DFT results

A neutral vacancy on the selenium sublattice (site 5 of 5) in NbMo3S3Se5 (No. 8) (periodic cell with 24 atoms) was studied in DFT (LDA), where its N(E) within ~0.4 eV of EF equals 0.435 states/eV per atom. Within r2SCAN+D3(BJ), a neutral vacancy on the selenium sublattice (site 1 of 8) in ZrSn4S2Se8 (No. 156) (supercell size: 45 atoms, reference: pure elements) is found to have a formation energy E_f of 1.5 eV. RbAlO2 (No. 122) was studied in r2SCAN+D3(BJ)-ATM, where its directionally averaged hole effective mass (harmonic mean) equals 1.822 m_0. Within HISS, a tantalum-for-zirconium substitution in ZrPt5Sb (No. 123) (1 out of 4) is found to have a N(E) within ~0.4 eV of EF of 0.404 states/eV per atom. The (110) surface plane of ScPtSn (No. 216) (d_slab = 9.0 Å) was studied in DFT (r2SCAN), where its work function φ equals 3.9 eV. Within PET-OMat-S+D3(BJ) (machine-learned potential), the (010) surface plane of SrTeO4 (No. 13) (d_slab = 6.0 Å) is found to have a surface formation energy of 0.6 J/m². A neutral B interstitial in CaPd2P2 (P2/m) (30-atom cell) was studied in DFT (r2SCAN), where its N(E) within ~0.4 eV of EF equals 0.300 states/eV per atom. An iridium-for-cobalt substitution in V6RhCo (No. 200) (1 out of 4) was studied in HISS, where its N(E) within ~0.4 eV of EF equals 0.430 states/eV per atom. A neutral native sulfur interstitial in Rh3S8 (No. 148) (periodic cell with 33 atoms) was studied in BEEF-vdW, where its N(E) within ~0.4 eV of EF equals 0.374 states/eV per atom. Within DFT-PBEsol, Cl substituting for O (3-fold site) in BaMnS2O8 (R-3) (1 in 32) (remark: doubtful: the cell isn't fully relaxed) is found to have a net spin magnetic moment per cell of 19 Bohr magnetons and a largest on-site spin moment of 4.352 Bohr magnetons. Within PET-MAD-S 1.6 (machine-learned potential), the (0001) surface plane of Mg2In3 (No. 166) (d_slab = 12.2 Å) is found to have a surface formation energy of 0.5 J/m². The (100) surface plane of In5GaP6 (No. 5) (d_slab = 12.3 Å) was studied in HISS, where its valence band maximum below the vacuum level equals 5.9 eV. Within DFT-PBEsol, a neutral vacancy on the nickel sublattice (site 3 of 3) in PtNi5Al6 (No. 65) (supercell size: 36 atoms, reference: pure elements) is found to have a formation energy E_f of 1.0 eV. A 2D form of BiScTe3 (No. 160) (1 ML) was studied in DFT (LDA) (remark: doubtful), where its electron affinity (EA) equals 4.7 eV. Within DFT (LDA), Mg3Cd4S6Se (No. 8) is found to have a calculated largest eigenvalue gap in the neighborhood of the Fermi level of 1.363 eV and a calculated HOMO-LUMO gap of 1.363 eV. Within HISS, the (10-10) surface of BaPdIn (P-62m) (13.4 Å film) is found to have a calculated Eg of 0.0 eV. Within DFT-PBEsol, a cadmium-for-gallium substitution in Au9Ga2Bi (No. 191) (1 out of 6) (remark: doubtful: it relaxed to a cell whose proportions differ from the given one's by over 8%) is found to have a N(E) within ~0.4 eV of EF of 0.305 states/eV per atom. Within PET-OMat-S (machine-learned potential), a neutral vacancy on the zinc sublattice (site 7 of 7) in Zn7Se5Te2 (No. 160) (supercell size: 42 atoms, reference: pure elements) is found to have a formation energy E_f of 2.8 eV. Within hybrid DFT (HSE06), LaScO2S (No. 63) is found to have a mass per unit volume of 4.781 g/cm3, a mean nearest-neighbour distance of 2.319 angstrom, a length of lattice vector a of 5.381 angstrom, a b of 12.04 angstrom, a c of 5.314 angstrom and an average distance from S to its 21 nearest neighbors of 3.508 angstrom. A carbon-for-nitrogen substitution in Sc2AlN (No. 194) (x_C = 12.5%) was studied in DFT (r2SCAN), where its length of lattice vector a equals 3.217 angstrom, its c equals 14.54 angstrom, its average distance from the impurity site to the 6 nearest atoms equals 2.243 angstrom and its relative variation of the volume per atom equals 1.021 %. Within PET-OMat-S (machine-learned potential), NiRu2Cu2Al5 (No. 8) is found to have a heat of formation of -0.3 eV atom⁻¹. 1T-VS2 (P-3m1) was studied in r2SCAN+D3(BJ), where its N(E) within ~0.4 eV of EF equals 0.547 states/eV per atom, its electron spin polarization in an energy window around EF equals 68.33 % and its largest on-site spin moment equals 1.086 Bohr magnetons. A sheet of SnBiSbTe4 was studied in HISS, where its electron affinity (EA) equals 4.3 eV. Within r2SCAN+SOC, a neutral iridium-on-indium antisite in ZrIr2In (No. 123) (periodic cell with 32 atoms) is found to have a N(E) within ~0.4 eV of EF of 0.342 states/eV per atom.